DFT results

clean Ru(0001) vs. a-Si3N4 bearing 4.3 NH2/nm² and 4.3 NH/nm², initial uptake of bis(ethylcyclopentadienyl)ruthenium after the inhibitor CF3COOH (100 Pa; a full layer wherever it stays), precursor supplied at 10 Pa by transition-state theory on optB88-vdW//r2SCAN+rVV10 (no better than guessing on published processes) (remark: r2SCAN+rVV10 missed its lab check on sticking probabilities; first steps on ideal surfaces, not a film's selectivity; one patch of a glass that a learned potential made; the slab has a lower form; this approach missed its lab check on selectivity; uptake on Si3N4 may be too high) -> orders of magnitude by which uptake on Ru(0001) is faster than on Si3N4 at 150 °C -7.3